Calculated properties

Q: What does r²SCAN give for SrRh2Bi2 in P21/m?
A: The reflectance at a wavelength of 450 nm is 36 %, the reflectance at a wavelength of 550 nm is 50 %, the reflectance at a wavelength of 633 nm is 54 % and the reflectance at a wavelength of 650 nm is 55 %.

Q: What does r²SCAN give for orthorhombic Ba2GaGe in Amm2?
A: The principal component of the electric field gradient at the gallium site is -3.06 ×10²¹ V/m², the EFG asymmetry (Ga) is 0.76, the absolute value of the nuclear quadrupole coupling constant of gallium is 12.6 MHz, the max. NQR freq. (Ga) is 6.90 MHz, the principal component of the electric field gradient at the germanium site is -5.79 ×10²¹ V/m² and the EFG asymmetry (Ge) is 0.83.

Q: What does r²SCAN give for Tm4Ni2InGe4 in C2/m?
A: The mean imaginary dielectric constant ε₂ due to interband transitions at wavelengths of 800 to 2500 nm is 24.

Q: What does r2SCAN shifted to the HSE06 gap give for Na8GeSi6O18 in R-3m?
A: The refractive index extrapolated to infinite wavelength is 1.57, the high-frequency dielectric constant is 2.48, the real part of the complex refractive index at 589 nm is 1.59, the Δn(λ → ∞) is 0.011, the birefringence (λ = 589 nm) is 0.011 and the Abbe value is 71.

Q: What does r²SCAN give for SrCoCuGe2 in I-4m2?
A: The absolute value of the nuclear quadrupole coupling constant of cobalt is 57.3 MHz, the max. NQR freq. (Co) is 12.3 MHz, the principal component of the electric field gradient at the copper site is 0.51 ×10²¹ V/m², the EFG asymmetry (Cu) is 0.58, the absolute value of the nuclear quadrupole coupling constant of copper is 2.71 MHz and the max. NQR freq. (Cu) is 1.43 MHz.

Task: estimate the r²SCAN result for cubic TiCo4Rh in F-43m.
Answer: Ti local moment -0.78 Bohr magnetons, Co local moment 1.90 Bohr magnetons and Rh local moment 0.75 Bohr magnetons

Task: estimate the GW (G0W0@r2SCAN) result for Sr3CaO4 in Cmmm.
Answer: computed electronic band gap 5.72 eV

Task: estimate the r²SCAN result for CaLaRh2 in P4/mmm.
Answer: absolute value of the nuclear quadrupole coupling constant of lanthanum 4.90 MHz, max. NQR freq. (La) 1.05 MHz, principal component of the electric field gradient at the rhodium site -5.41 ×10²¹ V/m² and EFG asymmetry (Rh) 0.32

Q: What does r²SCAN give for PdZnIn in I4/mmm?
A: The imaginary part of the interband dielectric function at 3 eV is 11 and the imaginary part of the interband dielectric function at 5 eV is 5.7.

Task: estimate the r2SCAN+U shifted to the HSE06 gap result for monoclinic Ba2WF8 in C2/m.
Answer: index of refraction along b at a wavelength of 589 nm 1.53, n at 589 nm along the indicatrix axis 34° from the crystallographic c axis 1.56 and RI at 589 nm (vibration direction 15° from a) 1.58

Task: estimate the r2SCAN+U result for monoclinic NiMn3(PO4)4 in Pm.
Answer: formation energy -2.20 eV/atom

Q: What does r2SCAN+U give for monoclinic Mn3Fe(PO4)4 in Pm?
A: The computed direct gap Eg^dir is 1.36 eV.